{"compound": "hexagonal Laves phase NbFe₂", "method": "vdW-DF2", "volume [Å³ per atom]": 13.9}
{"compound": "Na₂CdGe₂Se₆", "space_group": "Cc", "method": "r2SCAN+D3", "calculated band gap [eV]": 1.95}
{"compound": "rock-salt ScN", "method": "r2SCAN+D3", "lattice constant a [Å]": 4.480, "measured": "a = 4.502 Å (rocksalt)"}
{"compound": "SrGa₂S₄", "space_group": "Fddd", "system": "structure from r2SCAN relaxation", "method": "DD-RSH-CAM with spin-orbit coupling", "calculated least direct gap [eV]": 4.82}